{"compound": "ThNiSi(110) surface", "space_group": "I41md, #109", "system": "film 4.3 angstroms in thickness", "method": "GGA-PBEsol", "IP [eV]": 3.36}
{"compound": "Bi4Sb2Se4Te5", "space_group": "Cm, #8", "system": "freestanding sheet, 1-layer", "method": "HSE06+D3", "remark": "doubtful", "IP [eV]": 5.57}
{"compound": "potassium trisulfide(100) surface", "space_group": "Cmc21, #36", "system": "film 3.6 angstroms in thickness", "method": "HSE", "IP [eV]": 5.34}
{"compound": "FrLiZnPo2(100) surface", "space_group": "I-4m2, #119", "system": "film 9.1 angstroms in thickness", "method": "SG4", "IP [eV]": 4.07}
{"compound": "CsYSnCl6(11-20) surface", "space_group": "P312, #149", "system": "film 3.6 angstroms in thickness", "method": "HSE12s", "IP [eV]": 7.06}
{"compound": "Mg8SiSn3", "system": "(111) film, about 12 Å thick", "method": "HISS+SOC", "IP [eV]": 3.47}
{"compound": "ordered Cd0.6Zn0.4Te(010) surface", "space_group": "Cm, #8", "system": "film 6.7 angstroms in thickness", "method": "GGA-PBEsol", "IP [eV]": 5.24}
{"compound": "Mg2CdSe2Te(100) surface", "space_group": "Cmc21, #36", "system": "film 13.0 angstroms in thickness", "method": "HSE", "IP [eV]": 6.42}
{"compound": "Mg2HgZnS4", "space_group": "P3m1", "system": "(11-20) surface, 9.9 Å film", "method": "r²SCAN", "IP [eV]": 6.05}
{"compound": "ordered CuIn0.5Al0.5Te2(100) surface", "space_group": "I-4, #82", "system": "film 12.2 angstroms in thickness", "method": "r2SCAN+D4", "IP [eV]": 4.86}
{"compound": "YFeF6", "space_group": "C2/m", "system": "(100) surface, 7.9 Å film", "method": "HISS", "IP [eV]": 11.30}
{"compound": "zinc-blende beryllium polonide(110) surface", "system": "film 8.2 angstroms in thickness", "method": "HSE", "IP [eV]": 5.21}
{"compound": "Sc2TiO5(001) surface", "space_group": "Cmcm, #63", "system": "film 15.0 angstroms in thickness", "method": "HSE", "IP [eV]": 8.29}
{"compound": "La2YSb2(101) surface", "space_group": "P4/mbm, #127", "system": "film 7.7 angstroms in thickness", "method": "r²SCAN", "IP [eV]": 3.20}
{"compound": "Ba2MgS2I2(100) surface", "space_group": "I4/mmm, #139", "system": "film 12.4 angstroms in thickness", "method": "r²SCAN", "IP [eV]": 4.54}
{"compound": "scandium tantalate", "space_group": "P2/m, #10", "system": "freestanding sheet, 1-layer", "method": "r²SCAN", "IP [eV]": 8.36}
{"compound": "SrMg2P2O8(10-11) surface", "space_group": "P-3, #147", "system": "film 11.8 angstroms in thickness", "method": "r2SCAN+rVV10", "IP [eV]": 6.68}
{"compound": "Mg2PbS3(11-20) surface", "space_group": "P-3m1, #164", "system": "film 5.7 angstroms in thickness", "method": "HSE", "IP [eV]": 4.82}
{"compound": "barium thioaluminate", "system": "(100) surface slab, ~8 Å thick, indexed on the ordered crystal's axes, outermost S replaced by Te", "method": "GGA-PBEsol", "IP [eV]": 5.78}
{"compound": "RbSrCl3(001) surface", "space_group": "Pnma, #62", "system": "film 7.6 angstroms in thickness", "method": "GGA-PBEsol", "IP [eV]": 6.66}
{"compound": "titanium diselenide(001) surface", "space_group": "Fd-3m, #227", "system": "film 5.0 angstroms in thickness", "method": "optB88-vdW", "IP [eV]": 5.76}
{"compound": "Bi2Se2Te(100) surface", "space_group": "Immm, #71", "system": "film 10.6 angstroms in thickness", "method": "HISS+SOC", "IP [eV]": 5.45}
{"compound": "ruthenium diselenide", "space_group": "C2/m, #12", "system": "freestanding sheet, 3 ML", "method": "r2SCAN+D3(BJ)", "IP [eV]": 5.08}
{"compound": "K2NiF4-type strontium orthotitanate(100) surface", "system": "film 7.7 angstroms in thickness", "method": "GGA-PBEsol", "IP [eV]": 4.06}
{"compound": "Ti2TeSe6", "system": "substitutional Po on the Te site in a sheet, sublattice concentration 1/5", "method": "r²SCAN", "IP [eV]": 5.64}
{"compound": "germanium ditelluride", "system": "(001) surface slab, thickness ≈ 12 Å, S substituted for the outermost Te", "method": "DFT-LDA", "IP [eV]": 5.27}
{"compound": "HfWSi2C4(11-20) surface", "space_group": "P3m1, #156", "system": "film 8.0 angstroms in thickness", "method": "r²SCAN", "IP [eV]": 4.10}
{"compound": "ordered Mg0.5Zn0.5S(110) surface", "space_group": "I-42d, #122", "system": "film 9.8 angstroms in thickness", "method": "GGA-PBEsol", "IP [eV]": 6.23}
{"compound": "beta-As2Te3", "space_group": "R-3m", "system": "sheet, 1 layer", "method": "PBEsol+D3", "IP [eV]": 4.74}
{"compound": "Al3B2As5(100) surface", "space_group": "Imm2, #44", "system": "film 7.4 angstroms in thickness", "method": "r²SCAN", "IP [eV]": 5.39}
{"compound": "KBaSb(110) surface", "space_group": "F-43m, #216", "system": "film 8.6 angstroms in thickness", "method": "HISS", "IP [eV]": 3.38}
{"compound": "CaSn2Br6", "space_group": "C2/m, #12", "system": "freestanding sheet, 3 ML", "method": "r2SCAN-L", "IP [eV]": 6.53}